Simulation summary

With r2SCAN meta-GGA, we obtain for HgBa2O2Cl2 (space group No. 12) (at the lattice parameters of Sr2HgO2Cl2) an ε(0) of 8.1.

Calculations on NaAlAsH (space group P63mc) (+1% uniaxial strain along [11-20]) with GGA-PBEsol yield an ε(0) of 11.2.

Calculations on TeSe3O12 (space group No. 3) (+3% shear deformation between [001] and [010]) with GGA-PBEsol (remark: doubtful) yield an ε(0) of 14.2.

With GGA-PBEsol, we obtain for HfK2TeO6 (space group No. 225) (-1.2% [001] uniaxial strain) an ε(0) of 17.1.